DFT results

Calculations on Sc2Co3Ir3B4 (Cmmm) with GAM (remark: doubtful: the cell and its end members may not have kept one structure) yield an energy of mixing from ScIr3B2 and ScCo3B2 in the P6/mmm structure of 39.55 meV/atom.
Calculations on orthorhombic Sc2Co5IrB4 (Cmmm) with PET-OMat-S (machine-learned potential) (remark: doubtful: the cell and its end members may not have kept one structure) yield an energy of mixing from ScIr3B2 and ScCo3B2 in the P6/mmm structure of 1.011 meV/atom.